Calculated properties

| crystal | case | theory | shortest bond from adsorbate C to surface Co [Å] |
|---|---|---|---|
| dicobalt hexacarbonyl tert-butylacetylene adsorbed on bare Co(0001) | molecular adsorption, coverage 0.68 nm⁻² | vdW-DF2 | 1.87 |